First-principles data

- a bilayer of GaSe-type Ga2SSe (S-Ga-Ga-Se from the bottom) on GaS in AbbA CbbC stacking, sites lettered from the bottom, anions in capitals, strained to a common lattice: optB86b-vdW (remark: not checked against measurements) ΔV (top vacuum − bottom vacuum) 249.2 mV, interlayer shear mode (SM) frequency for rigid layers 16.3 cm^-1, layer-breathing mode (LBM) frequency for rigid layers 27.7 cm^-1
- bilayer of GaSe-type Ga2SSe (S-Ga-Ga-Se from the bottom) on GaSe in AbbA BaaB stacking, registry given bottom first, anions in caps, strained to a shared lattice constant a: rev-vdW-DF2 (remark: not checked against measurements) ΔV (top vacuum − bottom vacuum) 235.5 mV, interlayer shear mode (SM) frequency for rigid layers 13.1 cm^-1, layer-breathing mode (LBM) frequency for rigid layers 26.8 cm^-1